compound	symmetry	system	method	remark	electron affinity χ [eV]
Ag2Cr2S6Sb (010)	No. 12	16.1 Å slab	DFT-HSE06	-	4.35
Ba2AuO2Br	R-3m	(11-20) surface, 4.3 Å film	DFT-HSE06	-	1.05
KO (potassium peroxide)	No. 64	(110) surface plane, 7.2 Å slab	DFT-r2SCAN	-	0.59
CuS3ScSn (110)	No. 36	7.2 Å slab	DFT-HSE06	-	3.43
LiCl (lithium chloride)	No. 194	(10-10) surface plane, 12.3 Å slab	PBEsol+D3(BJ)	-	1.92
ordered InP0.8As0.2 (100)	No. 82	14.0 Å slab	DFT-PBEsol	-	3.80
I6InY	-	neutral missing Y atom (v_Y) in a sheet, cell size N_atoms = 32	HSE12s	-	5.48
GeN2Sr6 (010)	No. 12	7.9 Å slab	DFT-r2SCAN	doubtful: the k-points may have missed a band edge, or a crossing of bands	2.46
Pb2CdSnTe4	R3m	(11-20) surface, 8.9 Å film	HISS	-	3.86
ordered MoS1.5Te0.5	No. 10	atomically thin sheet, 3-layer slab	N12-SX	doubtful	4.49
Cu2HfS3	P21/m	(100) surface, 18.1 Å film	DFT-r2SCAN	-	4.36
Ba2O8Zr3 (110)	No. 12	17.2 Å slab	SG4	-	1.15
ScInZnSe3	P21/m	(010) surface, 7.8 Å film	DFT-HSE06	-	3.20
Ca2SCl2	R-3m	sheet, 1 layer	r2SCAN+D4	-	3.16
MgO6Ti3 (11-20)	No. 148	7.7 Å slab	DFT-r2SCAN	-	3.84
Ge3Si	P21/m	(110) surface, 10.1 Å film, hydrogen-capped	sX-LDA	-	3.45
CsIBr2 (cesium dibromoiodide)	No. 166	(11-20) surface plane, 9.6 Å slab	DFT-r2SCAN	-	4.05
BiCa2LaO6 (11-20)	No. 148	12.0 Å slab	DFT-PBEsol	-	3.96
ordered ZrS0.5Se1.5	No. 31	atomically thin sheet, 2-layer slab	rev-vdW-DF2	-	5.44
Ga4InP2Sb3 (11-20)	No. 160	4.2 Å slab	DFT-PBEsol	-	3.81
TlI3	Pnma	(010) surface, 9.3 Å film	DFT-r2SCAN	-	4.58
In3PAs2	Imm2	(100) surface, 4.3 Å film	DFT-HSE06	-	3.28
Bi2S3 (bismuth(III) sulfide)	No. 167	(0001) surface plane, 6.2 Å slab	vdW-DF3-opt2	-	4.08
AsBiIn2 (110)	No. 122	4.6 Å slab	DFT-r2SCAN	-	3.53